{"formula": "triclinic Ag2BaGeS3Te", "sg": "P1", "xc": "r2SCAN+rVV10", "average atomic basin volume of silver from Bader analysis [Å^3]": 21.5, "average atomic basin volume of barium from Bader analysis [Å^3]": 26.9, "average atomic basin volume of germanium from Bader analysis [Å^3]": 14.0, "average atomic basin volume of tellurium from Bader analysis [Å^3]": 36.5, "average atomic basin volume of sulfur from Bader analysis [Å^3]": 27.5}
{"formula": "monoclinic Br3IrLa6Pt2", "sg": "C2/m", "xc": "r2SCAN+rVV10", "small-sphere absorption in water over the 400–700 nm range [μm²/μm³]": 18, "small-sphere absorption in water over the 700–1350 nm range [μm²/μm³]": 9.4}
{"formula": "monoclinic I6Mn2Rh", "sg": "C2/m", "xc": "r2SCAN+U+rVV10", "abs(m_spin) on Mn (SOC) [μ_B]": 4.58, "abs(m_spin) on Rh (SOC) [μ_B]": 0.68}
{"formula": "tetragonal Br4K3Tl", "sg": "I4/mmm", "xc": "r2SCAN+rVV10", "electron effective mass [m_e]": 0.50}
{"formula": "tetragonal LaNiP2Pd", "sg": "P4/nmm", "xc": "r²SCAN", "ωp [eV]": 3.53, "Fermi-surface rms average of vF [×10⁵ m/s]": 4.74, "product of electrical resistivity ρ and carrier mean free path λ [×10⁻¹⁶ Ω m²]": 19.9, "lowest Drude plasma frequency [eV]": 2.64, "largest principal value of ωp [eV]": 3.90, "product of bulk resistivity and mean free path (ρ0λ) along the optimal axis [×10⁻¹⁶ Ω m²]": 15.7}
{"formula": "rhombohedral N8Sc3TaZr3", "sg": "R-3m", "xc": "r²SCAN", "closest Ta–N contact distance [angstrom]": 2.10, "closest Sc–N contact distance [angstrom]": 2.25, "closest Zr–N contact distance [angstrom]": 2.25}
{"formula": "beta-FeLiO4P", "xc": "r2SCAN+U", "mean local plus induced spin moment per Fe atom [μ_B]": 4}
{"formula": "VMo5B4", "sg": "P4/m", "xc": "r²SCAN", "ε2 at 3 eV excluding the intraband (Drude) term": 19, "ε2 at 5 eV excluding the intraband (Drude) term": 14}